DFT results

Compound	Case	Theory	Remark	E(0/-1) − E$_{V}$, with E$_{V}$ of Si$_{0.75}$Ge$_{0.25}$ [eV]
interstitial H near the interface of SiO2 on relaxed Si0.75Ge0.25(001)	0.2 Å into the Si0.75Ge0.25 from interface 1, bonded to 2 Si at charge +1, bonded to 1 Si at charge -1	HISS	one site in one model; a metastable level in HSE06; its depth differs with its charge; the same calculation in HSE06 missed its lab check	0.80